Calculated properties

gallium(III) arsenide, complex of a Ga-on-As antisite defect and Te incorporated on the As sublattice, charge 0, spin 1/2, about Cs symmetry, nucleus: As with 4 Ga at 2.45 to 2.46 Å, 4.1 Å from the atom with the most spin, mean of 2 alike | DD-PBE0 on HSE06 geometries | ⁷⁵As nuclear quadrupole coupling constant 11.0 MHz | atomic spin population (Voronoi partitioning) 0.037 electrons